| Compound | Symmetry | Case | Functional | Remark | Result |
|---|---|---|---|---|---|
| niobium arsenide (NbAs) | No. 109 | freestanding 1.77-nm-thick (001)-oriented thin film, non-symmetric slab, 12 layers of atoms with niobium topmost, at 300 K, current parallel to the less resistive <100> axis in the film plane | RPBE on rescaled r2SCAN geometries | not checked against measurements | ballistic electrical conductance per unit width with a rigid -0.2 eV shift of the Fermi level 8.57 G₀/nm; ballistic electrical conductance per unit width with a rigid -0.1 eV shift of the Fermi level 7.04 G₀/nm; ballistic electrical conductance per unit width with a rigid +0.1 eV shift of the Fermi level 5.46 G₀/nm; ballistic electrical conductance per unit width with a rigid +0.2 eV shift of the Fermi level 4.67 G₀/nm |
| copper dialuminide (CuAl2) | No. 140 | freestanding 3.96-nm-thick (110)-oriented thin film, 37 atomic layers, symmetric Al termination, as-cut d_12 = 1.35 Å to the subsurface Al layer, T = 300 K, I ∥ [1-1-1] | RPBE on rescaled r2SCAN geometries | not checked against measurements | ballistic conductance per unit width 41.3 G₀/nm; ballistic conductance normalised to cross-sectional area 0.792 ×10¹⁵ S/m²; area-normalized ballistic conductance relative to bulk 0.816; conductivity ratio σ/σ_bulk assuming equal, constant relaxation times 0.653 |
| tantalum nitride (TaN) | No. 187 | freestanding 0.72-nm-thick (0001)-oriented thin film, 5 atomic layers, Ta-terminated on both sides, ordered Cl adlayer of 6.7 atoms/nm² on the top surface, T = 300 K, transport along [11-20] | PBEsol + non-self-consistent spin-orbit coupling on rescaled r2SCAN geometries | not checked against measurements; a slightly lower magnetic state may exist; the adsorbed atoms are so close that they probably repel and overlap | ballistic electrical conductance per unit width with a rigid -0.2 eV shift of the Fermi level 6.10 G₀/nm; ballistic electrical conductance per unit width with a rigid -0.1 eV shift of the Fermi level 5.38 G₀/nm; ballistic electrical conductance per unit width with a rigid +0.1 eV shift of the Fermi level 3.26 G₀/nm; ballistic electrical conductance per unit width with a rigid +0.2 eV shift of the Fermi level 2.63 G₀/nm |
| tantalum (Ta) | No. 229 | freestanding 0.47-nm-thick (110)-oriented thin film, [1-1-1] transport, 2 ML slab, 300 K | r²SCAN | not checked against measurements | ballistic conductance per unit width 10.5 G₀/nm; ballistic conductance normalised to cross-sectional area 1.73 ×10¹⁵ S/m²; area-normalized ballistic conductance relative to bulk 1.02; conductivity ratio σ/σ_bulk assuming equal, constant relaxation times 0.876 |